formula & symmetry & system & functional & distance from the Br atom to its nearest neighbour, O (charge +3) [Å] & displacement of the Br atom from the lattice site (charge +3) [Å] \\
\hline
HZO & P$\bar{1}$, #2 & Br-for-O substitution, an ordered alloy, on the 2i site with 1 Hf + 2 Zr + 1 O neighbours at a mean 2.20 Å & DD-RSH-CAM & 1.94 & 1.64 \\